Computed values

According to r2SCAN, Na₂ZrTeO₆ in No. 14 has a hole mass in the heaviest direction of 5.16 mₑ, a holes' distance to the next band at their edge of 0.02 eV, an electrons' least distance to the next band, among the states near their edge of 0.00 eV, a holes' least distance to the next band, among the states near their edge of 0.00 eV, a distance from the electrons' edge to the other spin's of 0.00 eV and a distance from the holes' edge to the other spin's of 0.00 eV.
According to r2SCAN+rVV10, Sr₂GaNbO₆ in No. 87 has a hole mass in the heaviest direction of 2.70 mₑ, a holes' distance to the next band at their edge of 0.00 eV, an electrons' least distance to the next band, among the states near their edge of 0.00 eV, a holes' least distance to the next band, among the states near their edge of 0.00 eV, a distance from the electrons' edge to the other spin's of 0.00 eV and a distance from the holes' edge to the other spin's of 0.00 eV.